Simulation summary

Sr₅Si₂As in Fmmm, No. 69 by mBEEF => density of states within about 0.4 eV of the Fermi level 0.288 states/eV per atom
Ta₂MoCrN₄ in P-6m2, No. 187 by HSE06 (remark: doubtful: it includes the strain energy of another functional's geometry) => formation energy -0.48 eV per atom
Al₆C₃N₂ in R-3m, No. 166, silicon atom occupying an aluminum lattice site (next to 1 C and 3 N), 1 in 24 by LDA => calculated gap between filled and empty levels 0.000 eV
In₃BAs₂Sb₂(010) surface in Cm, No. 8, 8.4 Å film by HISS+SOC => calculated smallest direct gap 1.645 eV
Y₃Pd₃ZnCd₂ in Amm2, No. 38 by r2SCAN => density of states within about 0.4 eV of the Fermi level 0.639 states/eV per atom, energy of mixing from YPdZn and YPdCd in the P-62m structure -3.203 meV/atom
ZrTi₂TaGe₂ in P4mm, No. 99, neutral tantalum monovacancy, 24-atom cell by WC => density of states within about 0.4 eV of the Fermi level 0.819 states/eV per atom
Fe2IrZn in Cmmm, neutral Ir-on-Zn antisite, 32-atom cell by BEEF-vdW => density of states within about 0.4 eV of the Fermi level 0.881 states/eV per atom, spin polarisation near the Fermi level -17.38 %, net spin moment of the cell 40.58 μB, largest spin moment on one atom 2.423 μB
ScPoBr in Pmmn, sheet, 2 layers by vdW-DF-cx => ionization potential 4.75 eV
TiVCrMn in P4mm, No. 99 by SevenNet-0 (machine-learned potential) => volume 12.7 Å³ per atom
Zr2Pd2Ag2InAl in P-4m2, Sn substituting for In, 1 in 4 by HSE06 => density of states within about 0.4 eV of the Fermi level 0.286 states/eV per atom
TiIr in Cmcm, (010) surface, 12.2 Å film by r2SCAN => calculated band gap 0.00 eV [experiment: bulk TiIr (phase not stated): band gap = 0 eV (a metal, no gap)]
Ge₉C in R3m, No. 160, aluminum atom occupying a germanium lattice site (site 8 of 9), 1 in 36 by PET-MAD-S 1.6 (machine-learned potential) => substitution energy -0.10 eV
InAl₅AsSb₅ in P3m1, No. 156, lead atom occupying an aluminum lattice site (site 1 of 5), 1 in 20 by HSE06 => calculated widest gap near the Fermi level 0.260 eV, calculated gap between filled and empty levels 0.000 eV
Nb3AlC2N2 in P3m1, neutral N vacancy (next to 1 Al and 3 Nb), 32-atom cell by PBEsol => density of states within about 0.4 eV of the Fermi level 0.431 states/eV per atom
Pd₁₃Tl₉ in P-3m1, No. 164, neutral palladium monovacancy (site 1 of 4), 44-atom cell by HSE06 => density of states within about 0.4 eV of the Fermi level 0.294 states/eV per atom
Zn4Se3Te in Pmm2, Sb substituting for Te, 1 in 4 by LDA (remark: doubtful) => net spin moment of the cell 0.207 μB, largest spin moment on one atom 0.030 μB
In₈N₇As in Pm, No. 6 by HSE06 => density of states within about 0.4 eV of the Fermi level 0.043 states/eV per atom
Ti₄TaGe₃ in I4/mcm, No. 140, neutral tantalum monovacancy, 32-atom cell, from the pure elements by r²SCAN+SOC (remark: doubtful: it includes the strain energy of another functional's geometry) => formation energy 1.99 eV
CaMgSb(100) surface in I4/mmm, No. 139, 6.6 Å film by MS-PBEl => work function 3.46 eV
ZrTaSi in I4/mmm, (001) surface, 7.3 Å film by LDA => calculated band gap 0.00 eV
TaWSe₄ in Pmma, No. 51, 2D sheet, 2 layers by optB86b-vdW => calculated band gap 0.00 eV
Nb₅W₂(100) surface in I4/mmm, No. 139, 6.4 Å film by HISS => work function 3.71 eV
HfMoO₄ in Cmmm, No. 65 by r2SCAN (remark: doubtful: the average over energy may be far from the value at the Fermi level itself, and can even change the other way) => density of states within about 0.4 eV of the Fermi level 0.279 states/eV per atom
Mo₃VS₄Te₄ in Imm2, No. 44, neutral tellurium monovacancy (next to 1 Mo and 2 V), 24-atom cell by HSE06 => spin polarisation near the Fermi level -5.16 %, net spin moment of the cell 2.02 μB, largest spin moment on one atom 1.623 μB
AgCu₄(001) surface in C2/m, No. 12, 12.4 Å film by r2SCAN => work function 4.28 eV
MgNb₂S₄(100) surface in Pnnm, No. 58, 5.7 Å film by HISS => ionization potential 4.49 eV
Cu₃TeS₃F in R3m, No. 160 by PBEsol => lattice constant a 7.130 Å, lattice constant c 9.824 Å
La3PdGa3Ge2 in P-62m by r²SCAN+SOC (remark: doubtful: it includes the strain energy of another functional's geometry) => formation energy -0.82 eV per atom
Fe₆CoGe in P4/mmm, No. 123, iridium atom occupying a cobalt lattice site, 1 in 4 by OFR2 => density of states within about 0.4 eV of the Fermi level 0.738 states/eV per atom, spin polarisation near the Fermi level -32.26 %, net spin moment of the cell 64.5 μB, largest spin moment on one atom 2.582 μB
CdGa₄P₄Se in Cm, No. 8 by PBEsol => volume 21.4 Å³ per atom
ZnSnAsSb(010) surface in Cc, No. 9, 8.6 Å film by PBEsol => ionization potential 4.71 eV
Ca₂BiSbO₆ in R-3, No. 148, tungsten atom occupying an antimony lattice site, 1 in 4 by r2SCAN => net spin moment of the cell 1 μB, largest spin moment on one atom 0.447 μB